Calculated properties

We ran AM05 on ordered Sr0.5Ba0.5O in R-3m (at 4 GPa) and found that its mean atomic volume is 18 Å³ per atom.
We ran DFT (r2SCAN) on Hf2Ti2N3 in R3m (cell parameters taken from Hf2Zr2N3) and found that its mean density of states in a window of roughly ±0.2 eV centred on EF is 0.665 states/eV per atom.
We ran GFN1-xTB (tight binding) on 2H-SiC in P63mc (-1.2% biaxial strain in the (10-10) plane) and found that its directionally averaged hole effective mass (harmonic mean) is 1.095 m_e, its strain-induced change in total energy is 4.791 meV per atom and its ⟨σ∥⟩ (tension positive) is -5.722 GPa. In the lab, unstrained SiC (α, hexagonal, P63mc) shows a hole mass of 1 m_e.
When InGaNBi in P3m1 is calculated with rev-vdW-DF2, the mean atomic volume is 23 Å³ per atom.
We ran PET-MAD-S 1.6 (machine-learned potential) on MgCd7S6Se2 in P3m1 and found that its E_form is -0.9 eV per atom.
When Pb2ZrSnO6 in Amm2 (-1% isotropic strain within the (100) plane) is calculated with MACE-MPA-0 (machine-learned potential), the mean atomic volume is 15 Å³ per atom.
When Cs2AuAlI6 in P4/mmm is calculated with DFT (PBE), the E_form is -0.9 eV per atom.
When tetragonal PbTiO3 in P4mm (+2% isotropic strain within the (110) plane) is calculated with GW (G0W0@PBE), the calculated minimum direct energy gap is 4.541 eV.